Computed values

r²SCAN+U, quasi-harmonic to first order gives NiMn(HF2)2F2 [P2_1/c, monoclinic] a directionally averaged coefficient of linear thermal expansion αL at 300 K from r2SCAN+U of 23.6 10⁻⁶/K, a thermodynamic Grüneisen parameter at 300 K from r2SCAN with a Hubbard U correction of 0.68 and a r2SCAN+U thermal pressure coefficient at 300 K of 1.70 MPa/K.